Formula & System & Theory & Remark & Result \\
\hline
hcp Ru(0001) / 12.3 S atoms nm⁻² / hcp Ru(0001) & bottom-to-top order, close-packed directions parallel & LAK + Landauer transport & the same calculation in r2SCAN missed its lab check on sharp joins of pure metals; an idealized interface & RA 0.897 fΩ m²; mean reflection coefficient for electrons 60.5 %; areal Landauer conductance 0.6746 ×10¹⁵ S/m² \\
Be/Sn co-substituted wurtzite AlN with cation-site fractions of 12.5% Be and 12.5% Sn & stress-free, Al$_{36}$Be$_6$Sn$_6$N$_{48}$ SQS supercell, one configuration, monodomain & LDA & not checked against measurements & elastic modulus C11 361 GPa; elastic modulus C12 133 GPa; elastic modulus C13 111 GPa; elastic modulus C33 338 GPa; elastic modulus C44 103 GPa \\